1. tetragonal Sb₂GaP₂As in I4mm: OFR2 DOS within ~0.2 eV of EF 0.256 states/eV per atom
2. monoclinic HFeOSe in Pm, under biaxial strain of -1% in the (010) plane: DFT-r2SCAN DOS within ~0.2 eV of EF 0.207 states/eV per atom, maximum atom-resolved spin moment 3.835 μ_B, strain-induced change in total energy 0.745 meV atom⁻¹, mean biaxial stress (tension positive) -0.701 GPa
3. cubic YReNi₄ in F-43m: DFT-r2SCAN DOS within ~0.2 eV of EF 0.771 states/eV per atom, spin polarization ratio near the Fermi energy -67.97 %, maximum atom-resolved spin moment 1.962 μ_B
4. Gd2C in R-3m, -3% uniaxial strain along [0001], other dimensions held: DFT-r2SCAN DOS within ~0.2 eV of EF 0.509 states/eV per atom, Fermi-surface average of vF 3.293 10⁵ m/s, spin polarization ratio near the Fermi energy 11.46 %, maximum atom-resolved spin moment 7.197 μ_B, strain-induced change in total energy 4.756 meV atom⁻¹, stress along the uniaxial loading direction (positive for tension) -1.651 GPa